DFT results

Compound; System; Theory; Remark; Lowest-formation-energy charge state with the Fermi level at the valence band edge of amorphous InGa3Zn2O8 [e]; Stable charge state at the CBM of amorphous InGa3Zn2O8 [e]
interstitial O atom in the vicinity of the a-Al2O3/a-InGa3Zn2O8 interface; 1.9 Å into the amorphous InGa3Zn2O8 from interface 1, bonded to 2 Ga + 1 Zn at charge +1, bonded to 1 Ga + 1 In + 1 Zn at charge -2; HISS; "one site in one model; shallow levels aren't counted; includes a wider rearrangement of the stack; the defect moves or rebonds away from this site"; 1; -2